{"compound": "CuAlCl2Br2", "space_group": "Cm", "system": "-1% uniaxial strain along [010]", "method": "PBE+D3(BJ)", "E_strained − E_unstrained [meV per atom]": 0.559, "axial stress under uniaxial loading (tensile positive) [GPa]": -0.713}
{"compound": "trigonal Li2ZrF6", "system": "(0001)-plane biaxial strain: +1%, cell clamped out of plane", "method": "SCAN", "E_strained − E_unstrained [meV per atom]": -0.011, "mean in-plane stress σ∥ (positive = tensile) [GPa]": 1.278}
{"compound": "ScAlO3", "space_group": "C2/m", "system": "(001)-plane biaxial strain: -2.25%, cell clamped out of plane", "method": "PET-OMAD-S (machine-learned potential)", "E_strained − E_unstrained [meV per atom]": 15.10, "mean in-plane stress σ∥ (positive = tensile) [GPa]": -10.92}
{"compound": "Pb2SnNb3O9", "space_group": "P-3m1", "system": "-0.8% biaxial strain in the (0001) plane", "method": "PET-OMAD-S (machine-learned potential)", "E_strained − E_unstrained [meV per atom]": 0.782, "mean in-plane stress σ∥ (positive = tensile) [GPa]": -1.179}
{"compound": "In2Ga2As3P", "space_group": "P3m1", "system": "(10-10)-plane biaxial strain: +3%, cell clamped out of plane", "method": "DFT (PBEsol)", "E_strained − E_unstrained [meV per atom]": 19.12, "mean in-plane stress σ∥ (positive = tensile) [GPa]": 4.000}
{"compound": "ordered Sn0.5Ge0.5Te", "space_group": "C2/m", "system": "under biaxial strain of +1.5% in the (100) plane", "method": "PET-MAD-S 1.6 (machine-learned potential)", "E_strained − E_unstrained [meV per atom]": 2.168, "mean in-plane stress σ∥ (positive = tensile) [GPa]": 0.755}
{"compound": "ordered Sn0.25Ge0.75Se", "space_group": "C2/m", "system": "(001)-plane biaxial strain: +1%, cell clamped out of plane", "method": "WC", "E_strained − E_unstrained [meV per atom]": 2.239, "mean in-plane stress σ∥ (positive = tensile) [GPa]": 1.506}
{"compound": "Cu2GaAlO4", "space_group": "P-3m1", "system": "under uniaxial strain of -0.5% in the [11-20] direction", "method": "DFT-LDA", "E_strained − E_unstrained [meV per atom]": 0.195, "axial stress under uniaxial loading (tensile positive) [GPa]": -1.239}
{"compound": "ordered SnS1.5Se0.5", "space_group": "Pmc21", "system": "under uniaxial strain of -1% in the [010] direction", "method": "SevenNet-0+D3(BJ) (machine-learned potential)", "E_strained − E_unstrained [meV per atom]": 0.616, "axial stress under uniaxial loading (tensile positive) [GPa]": -0.846}
{"compound": "tetragonal PbTiO3", "space_group": "P4mm", "system": "+3.6% biaxial strain in the (100) plane, other dimensions held", "method": "DFT (PBE)", "remark": "doubtful: it includes the strain energy of another functional's geometry", "E_strained − E_unstrained [meV per atom]": -8.509}
{"compound": "GeSb2Se4", "system": "sheet, -1% biaxial strain in its plane", "method": "DFT-LDA", "E_strained − E_unstrained [meV per atom]": 1.462, "avg. in-plane σ2D (tension > 0) [N/m]": -1.311}
{"compound": "HfZr2TiO8", "space_group": "C222", "system": "under +3% shear between [010] and [100]", "method": "DFT (PBEsol)", "E_strained − E_unstrained [meV per atom]": 0.925, "shear component of the stress tensor [GPa]": 0.768}
{"compound": "NiCu4Zn5", "space_group": "P4/mmm", "system": "under biaxial strain of -1.6% in the (001) plane", "method": "PET-OMat-S (machine-learned potential)", "E_strained − E_unstrained [meV per atom]": 1.189, "mean in-plane stress σ∥ (positive = tensile) [GPa]": -0.868}
{"compound": "In3AlSb4", "space_group": "Pm", "system": "+2% uniaxial strain along [100]", "method": "SevenNet-l3i5 (machine-learned potential)", "E_strained − E_unstrained [meV per atom]": 1.594, "axial stress under uniaxial loading (tensile positive) [GPa]": 0.742}
{"compound": "CoFeNi2", "space_group": "P4mm", "system": "+1% uniaxial strain along [001]", "method": "EAM (force field)", "E_strained − E_unstrained [meV per atom]": 0.213, "axial stress under uniaxial loading (tensile positive) [GPa]": 0.743}
{"compound": "hexagonal La2O2S", "system": "under +6.75% shear between [11-20] and [1-100]", "method": "DFT-LDA", "E_strained − E_unstrained [meV per atom]": 13.46, "shear component of the stress tensor [GPa]": 3.338}